{"formula": "cubic Y2O3", "sg": "Ia-3", "case": "nearest-neighbor N_O–Vac_Y pair, charge +2, C1 symmetry, local vibrational mode: the 3rd highest of 3", "xc": "RPBE at r2SCAN's lattice", "remark": "its lab check passed, but had no case like this", "harmonic wavenumber [cm^-1]": 778}